Computed values

Within r²SCAN, SnPb4Te5 (R-3m) is found to have a volume of 34 Å³ per atom.

Hg3NCl3 (Pm) was studied in HSE, where its lowest optical phonon at the zone centre (negative if imaginary) equals 12.60 cm⁻¹.

Within PET-OMat-S (machine-learned potential), GaIn4AsSb4 (R3m) (external pressure of 4.5 GPa) (remark: without LO-TO splitting) is found to have a highest zone-center phonon of 221 cm⁻¹.

Within PET-OMat-S (machine-learned potential), Al3GaInSb5 (Imm2) is found to have a bulk modulus of 44 GPa.

Zn2AuZr (F-43m) was studied in PET-OMAD-S (machine-learned potential), where its lowest optical phonon at the zone centre (negative if imaginary) equals 114.6 cm⁻¹.

Within GGA-PBEsol, PtLu2O2 (I4/mmm) (lattice parameters set to La2PtO2 values) is found to have a density of states within about 0.2 eV of the Fermi level of 0.083 states/eV per atom.

Within TM, RuHf2Mg3 (P4/mmm) is found to have a volume of 20 Å³ per atom.

Within PET-MAD-S 1.6 (machine-learned potential), Sc2SbSe (P-6m2) is found to have a formation energy of -1.5 eV per atom.